Computed values

Formula  System  Theory  Remark  net potential-energy increase ΔE_p after 1.2 fs [eV]  net potential-energy increase ΔE_p after 7.1 fs [eV]  net potential-energy increase ΔE_p after 13 fs [eV]  net potential-energy increase ΔE_p after 19 fs [eV]  net potential-energy increase ΔE_p after 26.8 fs [eV]  net potential-energy increase ΔE_p after 31.4 fs [eV]
fluorinated m-HfO2(-111) holding 18.3 F/nm², after 4.6/nm² exchanges of O for 2 F  one impact of a neutral 25 eV Ar atom, incident along the normal, aimed at a point 0.1 Å from the highest Hf atom, on a line that passes 1.35 Å from F 1.2 Å above the top and 1.67 Å from F 1.0 Å above the top, slab at 0 K, depths below the host's highest atom, negative above it  r²SCAN molecular dynamics  the total energy wasn't well conserved; one trajectory, not a mean  -0.03  0.03  0.69  3.86  10.71  15.35